Computed values

Within Boltzmann equation in r²SCAN+U, NiHfO$_{3}$ (space group R3c, No. 161) (temperature: 300) is found to have an average frequency-normalised phonon broadening at 300 K from r2SCAN+U Boltzmann transport calculations of 1.70 % and a relative contribution of phonon coherences to the lattice thermal conductivity at 300 K (BTE, r2SCAN+U) of 2.00 %.